Simulation summary

[r²SCAN+SOC] RbNaZnS2 (C2/c), (001) surface, 10.6 Å film (remark: doubtful: it includes the strain energy of another functional's geometry): specific surface energy = 0.33 J/m^2